{"formula": "Ca4TbO(BO3)3", "sg": "Cm", "xc": "r2SCAN shifted to the HSE06 gap", "n (λ = 589 nm, E at 19° to c)": 1.71, "refractive index along the b axis at 589 nm": 1.73, "refractive index for 589 nm light polarised at an angle of 30° to the a-axis": 1.74}
{"formula": "LiU2O6", "sg": "Pnn2", "xc": "r2SCAN+U", "energy separation to the next valence band of the same spin [eV]": 0.00, "E_VBM − E_VBM(opposite spin) [eV]": 0.72}
{"formula": "BaSrAuIn", "sg": "Amm2, no. 38", "xc": "r²SCAN", "principal component of the electric field gradient at the barium site [×10²¹ V/m²]": 4.15, "η of the EFG at Ba": 0.41, "Ba quadrupolar coupling constant C_Q (absolute value) [MHz]": 23.7, "max. NQR freq. (Ba) [MHz]": 12.2, "principal component of the electric field gradient at the strontium site [×10²¹ V/m²]": 4.91, "η of the EFG at Sr": 0.35}
{"formula": "La₄PSeS₂", "sg": "P2/m, no. 10", "xc": "r2SCAN+rVV10", "46 component of the elastic stiffness tensor in Voigt notation [GPa]": 27.6}
{"formula": "TaRuP", "sg": "Pnma, no. 62", "xc": "r²SCAN", "C_abs/V of a small sphere in water (400–700 nm) [μm²/μm³]": 9.3, "C_abs/V of a small sphere in water (700–1350 nm) [μm²/μm³]": 2.5}
{"formula": "Yb4Mg4Fe3H22", "sg": "P-43m", "xc": "r²SCAN", "mean atoms-in-molecules (AIM) charge on Yb [e]": 1.53, "mean atoms-in-molecules (AIM) charge on Mg [e]": 1.68, "mean atoms-in-molecules (AIM) charge on Fe [e]": 0.20, "mean atoms-in-molecules (AIM) charge on H [e]": -0.61}
{"formula": "Zr₂Mo₄Zn₃C₃", "sg": "C2/c, no. 15", "xc": "r²SCAN", "C 2p orbital occupancy per atom": 3.1, "occupied C 2p band center relative to the Fermi level [eV]": -4.99}
{"formula": "Gd₂OSe₂", "sg": "Pnma, no. 62", "xc": "r²SCAN", "bulk modulus [GPa]": 71}